DFT results

KGd2CuSe4 (space group Cmcm) by r2SCAN+rVV10 → mean Gd spin magnetic moment including the spin polarization it induces 7 Bohr magnetons
VOF3 (space group Cmc21) by r2SCAN+rVV10 shifted to the HSE06 gap → direct absorption onset at α = 1 μm⁻¹ 4.98 eV, theoretical absorption onset relative to the band gap 0.02 eV, direct absorption onset at α = 10 μm⁻¹ 5.09 eV, optical absorption coefficient for vertical transitions at a wavelength of 589 nm 0.00 per μm, η_max of an ideal 0.5 μm thick solar cell (direct transitions only) 0.0 %
Nb2Pd4Au3 (space group C2/m) by r²SCAN → elastic modulus c44 106 GPa, elastic modulus c55 57.5 GPa, elastic modulus c66 101 GPa, elastic modulus c15 16.8 GPa, elastic modulus c25 1.0 GPa, elastic modulus c35 -15.0 GPa
Hg3CdTe4 (space group P-43m) by HSE06 → theoretical electronic band gap 0.3 eV
La2Ag3Ga5 (space group Ibam) by r²SCAN → R(450 nm) 50 %, R(550 nm) 53 %, R(633 nm) 56 %, R(650 nm) 56 %
NaCuSbTe3 (space group P2_1/m) by r2SCAN+rVV10 → ρ × λ (worst axis) 137 ×10⁻¹⁶ Ω m²
W2Ni3Si (space group P63/mmc) by r²SCAN → spontaneous magnetization 0.25 T, spin polarization of the density of states at the Fermi level -14 %
CsRbF3 (space group Cm) by r²SCAN → magnetic moment 0.2 Bohr magnetons per atom
CrTi3S6 (space group R-3) by r²SCAN → max. atomic-sphere spin moment ms 3.04 Bohr magnetons
Ti2Si (space group Pnma) by r²SCAN → formation enthalpy -0.7 eV per atom
SrCaCuGe3 (space group Fmmm) by r²SCAN → unscreened free-carrier plasma energy ħω_p 1.86 eV, lowest unscreened intraband plasma energy over electric-field directions 1.48 eV, lowest plasmon energy ħω_pl 13.31 eV, solar absorptance αs (opaque) 57 %, daylight transmission at 10 nm thickness 23 %, energy width ΔE of the hyperbolic window 0.00 eV
HfZr2Ni3PdAs4 (space group Pm) by r²SCAN → Hf-5d N(EF) per eV per Hf atom 0.18, Zr-4d N(EF) per eV per Zr atom 0.20, Ni-3d N(EF) per eV per Ni atom 0.16, Pd-4d N(EF) per eV per Pd atom 0.064, As-4s N(EF) per eV per As atom 0.004, As-4p N(EF) per eV per As atom 0.065
ScFePt2 (space group P4/mmm) by r²SCAN → R(450 nm) 54 %, R(550 nm) 54 %, R(633 nm) 51 %, R(650 nm) 51 %
Rb2PuO4 (space group I4/mmm) by r2SCAN shifted to the HSE06 gap → theoretical absorption onset relative to the band gap 1.23 eV, direct absorption onset at α = 10 μm⁻¹ 3.79 eV, optical absorption coefficient for vertical transitions at a wavelength of 589 nm 0.00 per μm, η_max of an ideal 0.5 μm thick solar cell (direct transitions only) 0.4 %
Ba6PtAu5 (space group Cmmm) by r²SCAN → average atomic basin volume of barium from Bader analysis 26.8 Å^3, average atomic basin volume of platinum from Bader analysis 35.6 Å^3, average atomic basin volume of gold from Bader analysis 35.1 Å^3
FeGeAsO (space group Pmc2_1) by r²SCAN → ρ × λ (worst axis) 77.8 ×10⁻¹⁶ Ω m²